Q: What does B3LYP-D4/C-PCM give for the aqueous cleavage of the Si-H bond of Si-H on the dimer of a nine-atom cage cut from Si(100) and capped with H (a cluster model of silicon) by NH2O⁻ (3 further explicit waters, etchant at 1 mol/L, associative path) (remark: this method missed its lab check)?
A: The Gibbs energy rise at 25 °C (between the two points that set ωB97M-V's barrier) is 92.8 kJ/mol.

Task: estimate the B3LYP-D4/C-PCM result for the reaction in which H₂O₂ in water oxidizes the silicon–germanium bond of the SiGe model cluster SiH₂(GeH₃)-GeH₃ (6 further explicit waters, etchant at 1 mol/L, multistep oxidation) (remark: this method missed its lab check; ωB97M-V's barriers for Ge and SiGe are far above those from measured etch rates).
Answer: Gibbs energy rise at 25 °C (between the two points that set ωB97M-V's barrier) 118.8 kJ/mol

Q: What does B3LYP-D4/C-PCM give for Si-Cl bond cleavage in Si(SiH₃)₃-Cl (cluster model of halogen-etched Si) by aqueous HF₂⁻ (3 further explicit waters, etchant at 1 mol/L, associative path) (remark: this method missed its lab check)?
A: The Gibbs energy rise at 25 °C (between the two points that set ωB97M-V's barrier) is 36.5 kJ/mol.

Task: estimate the B3LYP-D4/C-PCM result for the aqueous cleavage of the Si-O bond of Si(OH)2-O in the ring Si(OH)2O(SiH2O)2 (a cluster model of strained SiO2) by OH⁻ with N(CH3)4⁺ (3 further explicit waters, etchant at 1 mol/L, its parts already together, associative path) (remark: this method missed its lab check).
Answer: Gibbs energy rise at 25 °C (between the two points that set ωB97M-V's barrier) 71.7 kJ/mol

Q: What does B3LYP-D4/C-PCM give for the HF₂⁻/NH₄⁺-driven aqueous cleavage of the Si-N bond in the SiO_xN_y model cluster Si(OSiH₃)₂(NH₂)-NHSiH₃ (3 further explicit waters, etchant at 1 mol/L, its parts already together, associative path) (remark: this method missed its lab check; probably overstates the barrier, as another protonated group would leave first; ωB97M-V's Si-N barriers are far below those from measured etch rates)?
A: The Gibbs energy rise at 25 °C (between the two points that set ωB97M-V's barrier) is 42.7 kJ/mol.

Q: What does B3LYP-D4/C-PCM give for the aqueous cleavage of the Si-N bond of Si(OPO(OH)2)(OH)2-NHSiH3 (a cluster model of nitride in phosphoric acid) by H2F3⁻ (3 further explicit waters, etchant at 1 mol/L, associative path) (remark: this method missed its lab check; ωB97M-V's Si-N barriers are far below those from measured etch rates)?
A: The Gibbs energy rise at 25 °C (between the two points that set ωB97M-V's barrier) is 30.9 kJ/mol.

Q: What does B3LYP-D4/C-PCM give for Si-H cleavage, SiH₂(GeH₃)-H cluster for SiGe, OH⁻ with N(CH₃)₄⁺, aqueous (3 further explicit waters, etchant at 1 mol/L, its parts already together, associative path) (remark: this method missed its lab check)?
A: The Gibbs energy rise at 25 °C (between the two points that set ωB97M-V's barrier) is 94.0 kJ/mol.

Task: estimate the B3LYP-D4/C-PCM result for aqueous-phase splitting of the Ga(OH)₂(H₂O)-OZn(OH)(H₂O)₂ cluster at its Ga-O linkage by HF (model for IGZO, ITO and other In, Ga, Zn or Sn oxides) (3 further explicit waters, etchant at 1 mol/L, a path on which the metal first binds the new group) (remark: this method missed its lab check; the metal has fewer neighbors than in many solids, so may react far more easily than its film; the metal may hold too few waters; ωB97M-V's barriers on metals are below measured ones; forms with a further bridge, which can be much lower, were left out).
Answer: Gibbs energy rise at 25 °C (between the two points that set ωB97M-V's barrier) 42.1 kJ/mol

Task: estimate the B3LYP-D4/C-PCM result for Si-Si scission of SiF₃-SiH₂PH₂ by OH⁻, aqueous phase, P:Si cluster model (3 further explicit waters, etchant at 1 mol/L, associative path) (remark: this method missed its lab check).
Answer: Gibbs energy rise at 25 °C (between the two points that set ωB97M-V's barrier) 82.2 kJ/mol

Task: estimate the B3LYP-D4/C-PCM result for the aqueous cleavage of the Si-O bond of SiF3-OGa(OH)2(H2O) (a cluster model of a silicate of Ga) by HF2⁻ (3 further explicit waters, etchant at 1 mol/L, associative path) (remark: this method missed its lab check; the metal has fewer neighbors than in many solids, so may react far more easily than its film; the metal may hold too few waters; forms with a further bridge, which can be much lower, were left out).
Answer: Gibbs energy rise at 25 °C (between the two points that set ωB97M-V's barrier) 50.7 kJ/mol